| compound | space group | case | functional | remark | result |
|---|---|---|---|---|---|
| rutile CrO2 | P42/mnm | (100) surface, 4.4 Å film | rev-vdW-DF2+U | doubtful: it includes the strain energy of another functional's geometry | surface energy 1.44 J/m² |
| Sr2Pb | Pnma | - | rev-vdW-DF2 | doubtful: it includes the strain energy of another functional's geometry | energy of formation -0.56 eV per atom |
| α-Ta2C | - | Cl incorporated on the C sublattice, 16.7% Cl-doped | DFT-HSE06 | - | density of states within about 0.4 eV of the Fermi level 0.328 states/eV per atom |
| Sc3RuGa3Ge2 | P31m | - | DFT-r2SCAN | - | density of states within about 0.4 eV of the Fermi level 0.263 states/eV per atom |
| ordered AlP0.5As0.5 | - | film with its surfaces parallel to the (110) planes, ~8 Å thick, outermost As replaced by Sb | WC | - | electron affinity 4.36 eV |
| LuIrAl(10-10) surface | P-62m, hexagonal | 6.0 Å thick layer | DFT-HSE06 | - | calculated band gap 0.00 eV |
| NbC | P-6m2, hexagonal | - | MS2 | - | density of states within about 0.4 eV of the Fermi level 0.757 states/eV per atom |
| RhAu2Zn3 | P4/mmm, tetragonal | neutral Zn-on-Au antisite defect, 24-site supercell | DFT-r2SCAN | - | mean outward shift of the defect site's first shell of neighbours -0.020 Å; largest shift of a host atom 0.182 Å |
| Sc3HfC2S2 | P3m1, trigonal | - | DFT-HSE06 | - | calculated band gap 0.00 eV |
| SnPtS3Te | Cm, monoclinic | As incorporated on the Te sublattice (site 1 of 2), substitution level 1/4 | PET-OMAD-S (machine-learned potential) | doubtful: it includes the strain energy of another functional's geometry | substitution energy 0.44 eV |
| SrPbSn2O6 | Imm2, orthorhombic | neutral Sn vacancy, 30-site supercell, all Δμ = 0 relative to the elemental phases | MS-PBEl | doubtful: it includes the strain energy of another functional's geometry | defect formation energy 6.39 eV |
| AuSn4Sb2 | C2/m | (100) surface, 17.8 Å film | DFT-r2SCAN | - | mean distance to the nearest neighbour 2.805 Å; distance between the film's outermost nuclei 16.21 Å; shortest distance between two atoms 2.715 Å |
| Lu2Ni2Sn | P4/mbm, tetragonal | - | DFT-HSE06 | - | calculated band gap 0.00 eV |
| Sn6Sb2TeSe3 | P-1 | - | DFT (LDA) | - | density of states within about 0.4 eV of the Fermi level 0.494 states/eV per atom |
| Sr5MgIn4 | - | film with its surfaces parallel to the (110) planes, ~9 Å thick, outermost In replaced by Al | DFT-HSE06 | - | work function 3.14 eV |
| Hg3ZnS4 | Cm | (010) surface, 8.1 Å film | HISS+SOC | - | calculated band gap 2.25 eV |
| FeCo3Ga2(110) surface | P4/mmm, tetragonal | 8.0 Å thick layer | PET-OMat-S (machine-learned potential) | - | surface energy 1.68 J/m² |
| Pd2In3 | P-3m1 | Y substituting for In (11-fold site), 1 in 18 | OFR2 | - | density of states within about 0.4 eV of the Fermi level 0.306 states/eV per atom |
| ordered MoGe0.5Si1.5(110) surface | P4mm, tetragonal | 9.1 Å thick layer | DFT-HSE06 | - | density of states within about 0.2 eV of the Fermi level 0.220 states/eV per atom |
| Cu2AsSe2S | Cmc21 | - | PET-OMat-S (machine-learned potential) | - | lowest optical phonon at the zone centre (negative if imaginary) 55.63 cm⁻¹ |
| Rb4IrO4(010) surface | C2/m, monoclinic | 6.5 Å thick layer | DFT (LDA) | doubtful: it includes the strain energy of another functional's geometry | surface energy 0.58 J/m² |
| Cu2MoCl6 | R-3, rhombohedral | isolated sheet, 2 monolayers | DFT (LDA) | - | net moment 0.22 μB per atom |
| β-Sr2SiO4 | - | Nb incorporated on the Si sublattice, substitution level 1/4 | TASK | - | net spin moment of the cell 1.001 μB; largest spin moment on one atom 0.591 μB |
| InGa3N4 | R3m | - | DFT-r2SCAN | - | lattice constant a 3.269 Å; lattice constant c 32.28 Å |
| VPd3 | Pm-3m | - | OFR2 | - | density of states within about 0.2 eV of the Fermi level 0.985 states/eV per atom; mean Fermi velocity 2.411 10⁵ m/s; spin polarisation near the Fermi level 79.29 %; largest spin moment on one atom 1.460 μB |
| RhPt3Pd3 | R-3, rhombohedral | neutral Rh vacancy, 28-site supercell, all Δμ = 0 relative to the elemental phases | PET-OMat-S (machine-learned potential) | - | defect formation energy 0.88 eV |
| V2CS | R-3m, rhombohedral | - | SevenNet-l3i5 (machine-learned potential) | - | shear modulus (Hill average) 75.96 GPa; Young's modulus (Hill average) 203.1 GPa; elastic constant C11 254.1 GPa; elastic constant C12 120.9 GPa; elastic constant C13 205.1 GPa; elastic constant C33 479.7 GPa |
| ordered In0.75Ga0.25P0.375As0.625 | P1, triclinic | neutral Ga-on-P antisite defect (next to 2 Ga and 2 In), 32-site supercell | DFT-PBEsol | - | calculated gap between filled and empty levels 0.000 eV |
| Ti3SiO | Cmcm, orthorhombic | As incorporated on the Si sublattice, substitution level 1/6 | DFT-r2SCAN | - | lattice constant a 3.182 Å; lattice constant b 10.31 Å; lattice constant c 7.932 Å; mean distance from the doped site to its 8 nearest neighbours 2.588 Å; change in volume per atom 0.424 % |
| Li5ReO6 | C2/m | Pb substituting for Li (site 1 of 3), 1 in 20 | HSE12s | - | calculated widest gap near the Fermi level 1.584 eV; calculated gap between filled and empty levels 1.412 eV; net spin moment of the cell 1 μB; largest spin moment on one atom 0.415 μB |
| ordered Ba0.5Sr0.5Te(11-20) surface | R3m, rhombohedral | 4.7 Å thick layer | TM | - | calculated smallest direct gap 1.977 eV |
| Pd4Ni(001) surface | I4/mmm, tetragonal | 9.3 Å thick layer | MEAM (force field) | - | surface energy 1.74 J/m² |